First-principles data

alpha-PbO [P4/nmm], (001) surface by r2SCAN+rVV10 → surface energy 0.2 J/m2